Computed values

1. PbZn3Hg2S5Se (Cm, monoclinic): HSE06 density 6.010 g/cm3, nearest-neighbor distance averaged over all atoms 2.449 Å, lattice constant a 18.06 Å, b lattice parameter 4.020 Å, c 8.017 Å, lattice parameter β (conventional cell) 97.64 deg
2. ordered Zr2Se0.5S0.5 (P-6m2, hexagonal): r2SCAN density 6.218 g/cm3, nearest-neighbor distance averaged over all atoms 2.715 Å, lattice constant a 3.479 Å, c 12.13 Å, average distance from the Zr site to its first coordination shell 3.105 Å
3. calcium hexafluoroplumbate (CaPbF6) (R-3, rhombohedral): r2SCAN density 4.438 g/cm3, nearest-neighbor distance averaged over all atoms 2.094 Å, avg. NN distance at the Ca site (6 neighbors) 2.254 Å
4. YIn3GaN5 (R3m): HSE06 density 6.279 g/cm3, nearest-neighbor distance averaged over all atoms 2.105 Å, lattice constant a 3.496 Å, c 42.95 Å, avg. NN distance at the Y site (4 neighbors) 2.208 Å